Q: What does r²SCAN+U give for Li₄Fe₂Cr₃Ti₃O₁₆ [P1]?
A: The mean Bader charge (Li) is 0.89 e, the mean Bader charge (Fe) is 1.95 e, the mean Bader charge (Cr) is 1.92 e, the mean Bader charge (Ti) is 2.36 e and the mean Bader charge (O) is -1.27 e.

Q: What does r²SCAN+rVV10 give for C₇H₁₀F₆O₃ [P2₁]?
A: The mean Bader charge (C) is 0.76 e, the mean Bader charge (H) is 0.23 e, the mean Bader charge (O) is -1.19 e and the mean Bader charge (F) is -0.68 e.

Task: estimate the r2SCAN result for Sr₂Rh₆P₅ [I4/mmm].
Answer: mean Bader charge (Sr) 1.44 e, mean Bader charge (Rh) -0.17 e and mean Bader charge (P) -0.38 e

Task: estimate the r²SCAN+U+rVV10 result for NaTl₂VBr₆ [R-3].
Answer: mean Bader charge (Na) 0.87 e, mean Bader charge (Tl) 0.73 e, mean Bader charge (V) 1.65 e and mean Bader charge (Br) -0.66 e